Computed values

Crystal; System; Functional; Remark; ⁶⁷Zn C_Q [MHz]
amorphous InGaZnO4 generated with a cooling rate of 270 K/ps; Zn atom (bonded to 4 O at 1.90 to 2.01 Å) (the lower in coupling of 2 such), defect-free, melt-quenched sample 5; r²SCAN with semicore states; "such values missed their lab check; a learned potential made the glass"; -17.5